Formula & Symmetry & Case & experiment & Method & Remark & Result \\
\hline
clean GaAs(111)A-2×2 & - & neutral S atom on As's site, 1.66 nm² cell & - & r2SCAN+rVV10 & this method missed its lab check; may include the trapping of the dopant's carrier & energy change on moving the atom from the sixth atomic layer to a threefold second-layer site, negative if favourable -0.60 eV; energy of the atom in the fourth layer relative to the sixth layer -0.10 eV \\
TaN & Fm-3m & free-standing 2.92 nm thick (111) film, 23 atomic layers, both faces Ta-terminated & - & PBEsol + non-self-consistent spin-orbit coupling on rescaled r2SCAN geometries & - & g(E$_{F}$), electronic density of states per atom at the Fermi level 0.381 states/(eV atom) \\
zinc-blende ZnS & F-43m, cubic & chromium at the zinc position & ZnS (phase not stated): defect level above the valence band 1 eV (for Cr, single donor (0/+)), defect level above the valence band 2.78 eV (for Cr, single acceptor (0/-), optical value), defect level above the valence band 2.48 eV (for Cr, acceptor (-/0), substitutional on cation site) & DD-RSH-CAM & less sure for a partly filled d or f shell; this method missed its lab check & (0/+) donor level above the valence band 0.99 eV; (0/+) donor level below the conduction band 3.10 eV; (-/0) acceptor level above the valence band 3.46 eV; (-/0) acceptor level below the conduction band 0.63 eV \\
Nb & Im-3m, cubic & substitutional Sb on the Nb site at the 1/2⟨111⟩ screw dislocation, 1/2⟨111⟩ dislocation, line along ⟨111⟩, one defect every 8.5 Å along the dislocation & - & PBEsol & - & nearest-neighbor distance of Sb in the bulk 2.86 Å; Löwdin partial charge of Sb in bulk material -0.01 e \\
the reaction Al(CH3)2Cl* → Al(CH3)Cl* + CH3* on Al/Ir-terminated IrAl(110) precovered with 2.9 PF3 per nm² & - & 1.02 nm² cell & - & harmonic transition-state theory on optB88-vdW//rev-vdW-DF2 & the same calculation in rev-vdW-DF2 missed its lab check on clean surfaces' barriers; a bond is so stretched that an adsorbate may be little more than its pieces; it may split as it lands; the saddle has no imaginary mode on a rigid slab; may be too fast, as any rise to the separated fragments isn't counted & base-10 logarithm of the forward reaction rate constant in s⁻¹ at 200 °C 10.6; base-10 logarithm of the forward reaction rate constant in s⁻¹ at 300 °C 11.0; base-10 logarithm of the forward reaction rate constant in s⁻¹ at 400 °C 11.3 \\
CoH(PF$_{3}$)$_{4}$ adsorbed on Si-terminated CoSi$_{2}$(111) precovered with 6.1 Co per nm² & - & lateral cell area: 1.49 nm² & - & rev-vdW-DF2 & this method missed its lab check on clean surfaces; an adsorbed state may be short-lived; it binds differently on the clean surface & E$_{ads}$ − E$_{ads}$(clean surface), positive if weaker -0.45 eV \\
monoclinic HfO2 & P21/c & Mg on Hf's site next to Zr on Hf's site, charge -1, spin 1/2, about C1 symmetry, nucleus: Zr with 7 O at 1.97 to 2.32 Å, part of the defect, 4.33 Å from the atom with the most spin & - & r2SCAN on HSE06 geometries & this charge is never the stable one; the isotropic part is numerically unsure by about 3 MHz; the isotropic part lacks core polarization; in a test radical the isotropic part was over 25% off the all-electron value & ⁹¹Zr isotropic hyperfine coupling constant -0.78 MHz \\
Cl adatom on Si-terminated IrSi(011) (b < a < c setting) with 5.1 OH nm⁻² preadsorbed & - & lateral cell area: 1.57 nm² & - & optB88-vdW//rev-vdW-DF2 & the same calculation in rev-vdW-DF2 missed its lab check on clean surfaces & chemisorption or physisorption energy (negative if bound) -2.82 eV; E$_{ads}$ − E$_{ads}$(clean surface), positive if weaker 0.78 eV \\
wurtzite AlN & - & lithium at the aluminum position next to scandium at the aluminum position, charge -1, spin 1/2, about Cs symmetry, nucleus: Sc with 5 N at 2.03 to 2.78 Å, part of the defect, 2.05 Å from the atom with the most spin & - & HSE06 & transition-metal guests' couplings missed their lab check & ⁴⁵Sc isotropic hfc constant -19.1 MHz; (A$_{∥}$ − a$_{iso}$)/2 for the ⁴⁵Sc nucleus 4.56 MHz \\
SiO$_{2}$/4H-SiC (polar faces) & - & C dangling bond (backed by three Si) with added NH2 (charge 0; 0.6 Å into the amorphous SiO2 from the interface at the C face (000-1) of 4H-SiC; nearest its centre are N at 0.3 Å, H at 1.0 Å and H at 1.0 Å) in a stack & - & PBEsol on HSE06 geometries & atoms' shifts narrowly missed their lab check; one small model of the interface & defect-induced C 1s BE shift in the initial-state approximation (one atom, 1.3 Å from the defect center) 0.81 eV; defect-induced Si 2p BE shift in the initial-state approximation (one atom, 2.5 Å from the defect center) -0.04 eV; defect-induced Si 2p BE shift in the initial-state approximation (one atom, 2.6 Å from the defect center) -0.10 eV; defect-induced O 1s BE shift in the initial-state approximation (one atom, 2.7 Å from the defect center) 0.10 eV; defect-induced Si 2p BE shift in the initial-state approximation (one atom, 2.8 Å from the defect center) -0.02 eV; defect-induced O 1s BE shift in the initial-state approximation (one atom, 2.8 Å from the defect center) 0.05 eV \\
amorphous 4:1:1 indium-gallium-zinc oxide & - & Zn atom (bonded to 5 O; 3.37 Å from the defect) at interstitial H (charge +1; as a hydroxyl; nearest metals Zn at 2.5 Å, In at 2.6 Å, In at 2.6 Å, In at 3.3 Å and Zn at 3.4 Å) & - & HSE06 on r2SCAN geometries & such values missed their lab check; a learned potential made the glass; the sign means little, as η is near 1 & QCC C_Q for Zn-67 6.8 MHz \\
antipolar orthorhombic (Pbca) HfO2 with Sc on 12.5% of the cation sites and compensating vacancies on 3.12% of the O sites & - & clamped to the polar phase's (001) plane at +2% biaxial strain, in its own lowest orientation, one quasi-random Hf28Sc4O62 cell & - & r2SCAN+rVV10 & - & V/N$_{cation}$ 33.59 Å^3; average biaxial film stress σ$_{f}$ (compressive negative) 6.5 GPa \\
oxidation of the Ge-Si bond of GeH(SiH$_{3}$)(OH)-SiH$_{3}$, a molecular model of SiGe, by CH₃C(O)OOH with HF in aqueous solution & - & extra explicit H2O: 3, etchant: 1 M and preassociated, oxidation: multistep & - & ωB97M-V/SMD//B3LYP-D4 & this method missed its lab check; ωB97M-V's barriers for Ge and SiGe are far above those from measured etch rates & activation free energy at 25 °C (largest rise from the reactants or any earlier minimum) 81.1 kJ/mol; log10 k (Eyring, per bond, k in s⁻¹, 25 °C, 1 M preassociated etchant) -1.4 \\
the reaction MoI4* + SiI3* → MoI3* + SiI4* on Mo/Si-terminated tetragonal MoSi2(110) & - & - & - & rev-vdW-DF2 & this method puts whole depositions too far uphill & reaction energy for separately adsorbed reactants and products 1.16 eV \\
H–Si(100)(2×1) with one Si–H bond per dimer atom & - & those unreacted Si-H bonds that were held in place (5 per cell) around the step Si-H* + Hf(NEtMe)4 → Si-Hf(NEtMe)3* + HNEtMe, A$_{cell}$ = 1.2 nm² & - & finite-field PBEsol & not checked against measurements; the product may have lower forms; each bond is taken as a local mode & summed IR stretch intensity (after the step, E ⊥ surface) 50 km/mol \\
single Nb-for-Si substitution 0.6 Å beneath the terminating Ni layer of δ-Ni$_{2}$Si(100) & - & lattice parameters b < a < c & - & r2SCAN+rVV10 on rescaled rev-vdW-DF2 geometries & the same calculation in rev-vdW-DF2 missed its lab check on pure metals; the clean slab may be magnetic & substitution energy of Nb for Si relative to bulk Nb and bulk Si 1.96 eV \\
reaction Ru(acac)2(CO)2* → Ru(CH3C(O)CC(CH3)O)(acac)(CO)2* + H* on Al-terminated RuAl(100) precovered with 22.3 Ru per nm² & - & 1.61 nm² cell, acac: acetylacetonate & - & RPBE//rev-vdW-DF2 & the program warned about an electronic state; the search may have missed a lower arrangement of the layer; the clean surface was searched harder than the layer; it binds differently on the clean surface & ΔΔE_TS (covered − clean, each vs. gas phase) -0.27 eV \\
cubic Sc2O3 & Ia-3 & N on O's site, net spin 1 μB at charge +4 and 2 μB at charge +3, in a metastable form at charge +4 & - & HISS + one-dimensional multiphonon theory with HSE06 coupling & may be a broken-symmetry spin state; one charge is never the lowest (negative U); an unsure charge correction; the carrier changes its orbital on the way; the repulsion is overstated; such values missed their lab check badly, and real capture can be far faster & direct non-radiative multiphonon capture cross-section for holes at 300 K, defect initially in charge state +3 1e-23 cm² \\
heavily Si-doped InAlP$_{2}$ (P-4m2) with 3.12% substitution on the Al sublattice (3.4×10²⁰ cm⁻³) & - & ordered alloy, periodically repeated neutral dopants, lattice constants fixed at the undoped r2SCAN values, no SOC & - & LAK on r2SCAN geometries & not checked against measurements & change in VBM energy due to doping, with the host atom cores as reference -0.012 eV; band-unfolding weight of the VBM state 99 %; Si contribution to the valence band maximum 0.1 %; ΔE$_{CBM}$ (doped minus undoped, host cores aligned) -0.039 eV; conduction-band-edge spectral weight after doping 95 %; Si character at the bottom of the conduction band 2.8 % \\
hydroxyl-terminated α-Al$_{2}$O$_{3}$(0001) at a bridging OH coverage of 15.3 nm⁻² & - & C atom (in a molecule with no bond to the surface; bonded to 3 C and Hf; one of 2 alike) of intact adsorbed Hf(MeCp)2Me(OMe), adsorbed at an areal density of 0.73/nm² & - & PBEsol ΔSCF on r2SCAN+rVV10 geometries & its lab check passed, but had no case like this & binding energy E$_{b}$ of the carbon 1s level with respect to the vacuum level of the surface without adsorbates (calibrated to one measured line) 289.25 eV \\
third transition state in the aqueous cleavage of the Si-N bond of Si(OH)3-NHSi(OH)3 (a cluster model of silicon nitride) by HF2⁻ with NH4⁺ & - & 3 further explicit waters, etchant at 1 mol/L, its parts already together, associative path; at this point: Si-N breaks & - & ωB97M-V/SMD//B3LYP-D4 & - & Si-N WBO (bond to leaving group) 0.21; IAO net charge q(Si) of the central atom 1.93 e; IAO charge q(N) of the leaving atom -1.00 e \\
bare Al(100) surface & - & one impact of a neutral 50 eV Ar atom, incident perpendicular to a 0 K slab, targeted 0.1 Å from the uppermost Al atom, undeflected path passing 0.10 Å from a top Al atom and 1.90 Å from one 2.1 Å below the top, depths positive below and negative above the uppermost host atom & - & r2SCAN molecular dynamics & one trajectory, not a mean & kinetic energy of the substrate at t = 31.5 fs 37.87 eV; kinetic energy of the substrate at t = 61 fs 23.32 eV; kinetic energy of the substrate at t = 146.3 fs 5.66 eV; kinetic energy of the substrate at t = 196.9 fs 5.28 eV; kinetic energy of the substrate at t = 215.8 fs 4.64 eV; kinetic energy of the substrate at t = 253.5 fs 4.82 eV \\
Al$_{3}$Ru$_{2}$ & I4/mmm, tetragonal & vacancy-mediated scandium diffusion, substitutional on the Al site, paired with V_Al & - & r²SCAN & not checked against measurements; an upper bound; activation energies built on it missed their lab check & migration energy in the (001) plane 1.34 eV; upper-bound activation energy for migration in three dimensions 3.76 eV; energy of the highest solute–vacancy exchange transition state above the lowest-energy solute–vacancy pair 0.69 eV \\
gas-phase dissociation FeCpMe(CO)2⁺ → FeMe(CO)2⁺ + Cp & - & - & - & ωB97M-V//ωB97X-D3(BJ) & not checked against measurements; a ground state's spin is unsure & 0 K dissociation energy 3.20 eV \\